Calculated properties

Calculations on triclinic C20H34N4O18U2 [P-1] with r2SCAN+rVV10 yield an elastic constant (C45) of 0.8 GPa, an elastic constant (C46) of 0.8 GPa and an elastic constant (C56) of -1.0 GPa.
Calculations on triclinic FeGeF6 [P-1] with r2SCAN+U yield an elastic constant (C24) of 23.2 GPa, an elastic constant (C25) of -6.3 GPa, an elastic constant (C26) of -6.0 GPa, an elastic constant (C34) of -2.2 GPa, an elastic constant (C35) of -0.9 GPa and an elastic constant (C36) of 1.7 GPa.
With r2SCAN meta-GGA, we obtain for tetragonal SnNb2 [I4/mmm] an elastic constant (C11) of 244 GPa, an elastic constant (C12) of 123 GPa, an elastic constant (C13) of 109 GPa, an elastic constant (C33) of 291 GPa, an elastic constant (C44) of 89.6 GPa and an elastic constant (C66) of 105 GPa.
Calculations on orthorhombic Ce2LiHO3 [Immm] with r2SCAN meta-GGA yield an elastic constant (C44) of 97.3 GPa and an elastic constant (C66) of 61.4 GPa.
Calculations on monoclinic Rh3Ca2O8 [C2/m] with r2SCAN meta-GGA yield an elastic constant (C11) of 186 GPa, an elastic constant (C12) of 81.6 GPa, an elastic constant (C13) of 97.5 GPa, an elastic constant (C22) of 253 GPa, an elastic constant (C23) of 111 GPa and an elastic constant (C33) of 223 GPa.
Calculations on trigonal Pt8Y3Ca [P3m1] with r2SCAN meta-GGA yield an elastic constant (C11) of 273 GPa, an elastic constant (C12) of 126 GPa, an elastic constant (C13) of 110 GPa, an elastic constant (C33) of 276 GPa, an elastic constant (C44) of 26.9 GPa and an elastic constant (C14) of -2.1 GPa.
Calculations on Hf2Pd2Al [P4/mbm] with r2SCAN meta-GGA yield an elastic constant (C11) of 205 GPa, an elastic constant (C12) of 130 GPa, an elastic constant (C13) of 127 GPa, an elastic constant (C33) of 210 GPa, an elastic constant (C44) of 70.3 GPa and an elastic constant (C66) of 62.4 GPa.
Calculations on monoclinic AgCuCs4As2 [C2/m] with r2SCAN+rVV10 yield an elastic constant (C46) of 0.0 GPa.
With r2SCAN meta-GGA, we obtain for LaMgZnIn [F-43m] an elastic constant (C11) of 80.9 GPa, an elastic constant (C12) of 38.1 GPa and an elastic constant (C44) of 16.1 GPa.
With r2SCAN meta-GGA, we obtain for tetragonal TiYSi [P4/nmm] an elastic constant (C11) of 149 GPa, an elastic constant (C12) of 84.4 GPa, an elastic constant (C13) of 48.8 GPa, an elastic constant (C33) of 176 GPa, an elastic constant (C44) of 64.0 GPa and an elastic constant (C66) of 95.6 GPa.
Calculations on orthorhombic BiZnBa2Sb [Cmc2_1] with r2SCAN+rVV10 yield an elastic constant (C44) of 14.5 GPa, an elastic constant (C55) of 24.5 GPa and an elastic constant (C66) of 27.6 GPa.
Calculations on monoclinic IO2 [P2_1/c] with r2SCAN+rVV10 yield an elastic constant (C44) of 28.7 GPa, an elastic constant (C55) of 22.0 GPa, an elastic constant (C66) of 22.9 GPa, an elastic constant (C15) of 6.6 GPa, an elastic constant (C25) of -2.2 GPa and an elastic constant (C35) of -10.2 GPa.
Calculations on monoclinic W2InNaO8 [P2/c] with r2SCAN meta-GGA yield an elastic constant (C46) of -15.1 GPa.
With r2SCAN+rVV10, we obtain for monoclinic PdAgTe4 [P2/m] an elastic constant (C44) of 23.9 GPa, an elastic constant (C55) of 31.2 GPa, an elastic constant (C66) of 36.4 GPa, an elastic constant (C15) of 11.5 GPa, an elastic constant (C25) of 20.1 GPa and an elastic constant (C35) of -0.1 GPa.
Calculations on monoclinic C6H12O4S [P2_1] with r2SCAN+rVV10 yield an elastic constant (C11) of 29.1 GPa, an elastic constant (C12) of 13.5 GPa, an elastic constant (C13) of 12.6 GPa, an elastic constant (C22) of 69.8 GPa, an elastic constant (C23) of 13.1 GPa and an elastic constant (C33) of 31.4 GPa.
Calculations on rhombohedral ZnPd2Ca [R-3m] with r2SCAN meta-GGA yield an elastic constant (C11) of 135 GPa, an elastic constant (C12) of 55.5 GPa, an elastic constant (C13) of 26.1 GPa, an elastic constant (C33) of 69.6 GPa, an elastic constant (C44) of 17.1 GPa and an elastic constant (C14) of 9.0 GPa.
With r2SCAN meta-GGA, we obtain for monoclinic TaSrBaN3 [C2/c] (remark: elastically unstable) an elastic constant (C44) of 23.0 GPa, an elastic constant (C55) of 50.4 GPa, an elastic constant (C66) of 8.2 GPa, an elastic constant (C15) of -23.5 GPa, an elastic constant (C25) of -6.1 GPa and an elastic constant (C35) of -37.1 GPa.
With r2SCAN meta-GGA, we obtain for monoclinic Pr3Si2O8Cl [C2/c] an elastic constant (C44) of 55.6 GPa, an elastic constant (C55) of 54.3 GPa, an elastic constant (C66) of 49.5 GPa, an elastic constant (C15) of -21.9 GPa, an elastic constant (C25) of -6.7 GPa and an elastic constant (C35) of -8.5 GPa.
With r2SCAN meta-GGA, we obtain for trigonal Ga2V3TiC2 [P3m1] an elastic constant (C11) of 342 GPa, an elastic constant (C12) of 92.7 GPa, an elastic constant (C13) of 108 GPa, an elastic constant (C33) of 326 GPa, an elastic constant (C44) of 141 GPa and an elastic constant (C14) of -2.0 GPa.
Calculations on orthorhombic RhLaSe3 [Pnma] with r2SCAN meta-GGA yield an elastic constant (C11) of 111 GPa, an elastic constant (C12) of 57.7 GPa, an elastic constant (C13) of 71.2 GPa, an elastic constant (C22) of 178 GPa, an elastic constant (C23) of 54.5 GPa and an elastic constant (C33) of 117 GPa.
With r2SCAN+rVV10, we obtain for cubic AgSr2Sb [Fm-3m] an elastic constant (C11) of 78.6 GPa, an elastic constant (C12) of 18.1 GPa and an elastic constant (C44) of 22.6 GPa.
Calculations on triclinic C20H34N6NiO4 [P-1] with r2SCAN+rVV10 yield an elastic constant (C24) of 1.5 GPa, an elastic constant (C25) of 0.2 GPa, an elastic constant (C26) of -2.0 GPa, an elastic constant (C34) of -4.2 GPa, an elastic constant (C35) of 18.3 GPa and an elastic constant (C36) of -2.1 GPa.
Calculations on hexagonal InZnCa [P6_3/mmc] with r2SCAN meta-GGA yield an elastic constant (C11) of 125 GPa, an elastic constant (C12) of 28.2 GPa, an elastic constant (C13) of 21.8 GPa, an elastic constant (C33) of 52.9 GPa and an elastic constant (C44) of 31.5 GPa.
With r2SCAN+rVV10, we obtain for CsFe2S3 [Cmcm] an elastic constant (C11) of 35.4 GPa, an elastic constant (C12) of 15.0 GPa, an elastic constant (C13) of 17.1 GPa, an elastic constant (C22) of 21.7 GPa, an elastic constant (C23) of 7.4 GPa and an elastic constant (C33) of 79.9 GPa.